When Co substituting for Ag in chalcopyrite AgGaSe2 in I-42d (1 in 8) is calculated with PBEsol, the substitution energy is 1.04 eV.
When Br substituting for Te in CoTe in P4/nmm (1 in 16) is calculated with r2SCAN+rVV10, the substitution energy is 0.38 eV.
We ran r²SCAN on the Ag_{Ni} defect in Ti3Ni2Si4 in C2/m (1 out of 8) and found that its substitution energy is 2.49 eV.
When the B_{Si} defect in orthorhombic Ba2SiO4 (1 out of 4) is calculated with HSE06 (remark: doubtful: it includes the strain energy of another functional's geometry), the substitution energy is 4.14 eV.